At the hybrid DFT (HSE06) level, a neutral Mo-on-W antisite in B2 WMo (Pm-3m) (32-atom cell, Mo-rich) (remark: doubtful: it includes the strain energy of another functional's geometry) shows a defect formation energy of 0.03 eV.

At the optB88-vdW level, HgGaTeI (P3m1) shows a direction-averaged hole mass m$_h$ (harmonic mean) of 0.322 m0.

According to DFT (r2SCAN), a (11$\bar{2}$0)-oriented surface of Br1 F2 Rb1 (R$\bar{3}$m) (4.6 Å thin film) has an electron affinity (EA) of 2.90 eV.

According to PBEsol+DMFT, neutral H in an interstitial position (H$_{\mathrm{i}}$) in Au1 Mn1 Pd2 (P4/mmm) (periodic cell with 32 atoms) has a maximum PM-phase persistent d-shell moment of 4.130 Bohr magnetons and a max. d-shell μ$_{inst}$ of 4.204 Bohr magnetons.